Simulation summary

PBEsol gives InAlN2 in P3m1 a directionally averaged hole effective mass (harmonic mean) of 0.401 m_e, a Voigt–Reuss–Hill shear modulus of 75.95 GPa, a VRH Young's modulus of 197.1 GPa, a C11 of 263.8 GPa and a C12 of 109.5 GPa.
PET-OMat-S (machine-learned potential) predicts that Cu2Al2SbPCl2 in C2 (-0.8% biaxial strain in the (100) plane) has an energy difference ΔE with respect to the unstrained lattice of 0.727 meV per atom and an average in-plane stress (tensile positive) of -0.582 GPa.
PBEsol gives Au2Cu2In3Sn in Pmm2 (+2% biaxial strain in the (010) plane) a calculated energy gap of 0.00 eV.
r2SCAN gives MgSeTeZn in Pmm2 ((001) in-plane biaxial strain of +1.5%) an effective mass of electrons of 0.17 m_e.